Within PBEsol ΔSCF on r2SCAN geometries, a Ti atom (bonded to 6 N at 2.07 to 2.17 Å; bonded to the added N; in the electrode's outer plane) at interstitial N (2.1 Å into the monoclinic HfO2(010) from the electrode's outer plane) in a stack of (010)-oriented monoclinic HfO$_{2}$ between two (001)-oriented TiN electrodes (remark: atoms' shifts narrowly missed their lab check; one small model of the interface; the stack has a lower, rebuilt form; includes a wider rearrangement of the stack; atoms move off their sites) is found to have a core-level Ti 2p binding-energy shift (relative to the same atom without the defect) of 0.22 eV, an initial-state part of the Ti 2p shift (relative to the same atom without the defect) of 0.18 eV and a final-state (screening) part of the Ti 2p shift (relative to the same atom without the defect) of 0.04 eV.